First-principles data

Calculations on Al<sub>0.75</sub>Sc<sub>0.25</sub>N (wurtzite), B content 8.33% of cation sites ((0001) film, -2% biaxial strain, one Al<sub>32</sub>Sc<sub>12</sub>B<sub>4</sub>N<sub>48</sub> SQS) with r2SCAN+rVV10 yield a mass density of 3.395 g cm⁻³, an effective frequency of polar phonons polarized perpendicular to c of 610 cm⁻¹ and an effective polar-mode frequency along the c-axis of 569 cm⁻¹.
Calculations on solid Rh(C8H8)(C5H5) (C8H8 has SMILES C1=CC=CC=CC=C1) (hypothetical molecular crystal built by substitution into the Co analogue's structure, P21/c, 4 f.u. per primitive cell) with rev-vdW-DF2 yield a ρ of 1.803 g cm⁻³ and a lattice parameter (unique axis) of 7.646 Å.
With PBEsol on rescaled r2SCAN cells, we obtain for the amorphous phase of NbN (without spin polarization) (remark: not checked against measurements; a learned potential made the glass) a mass density of 7.61 g cm⁻³.
With rev-vdW-DF2, we obtain for solid Zr(C8H13O3)2(OiPr)2 (C8H13O3 has SMILES CC([O-])=CC(=O)OC(C)(C)C) (molecular crystal, SG C2/c, 2 f.u./primitive cell, disordered structure treated as ordered) a ρ of 1.293 g cm⁻³ and a lattice parameter (unique axis) of 15.172 Å.